Calculations on Nb-for-Ti substitution at one site 2.2 Å below the TiN(100) surface with r2SCAN+rVV10 on rescaled rev-vdW-DF2 geometries (remark: the same calculation in rev-vdW-DF2 missed its lab check on pure metals; run without spin, though it may be magnetic) yield a substitution energy (Nb taken from solid Nb, Ti returned to solid Ti) of 1.63 eV.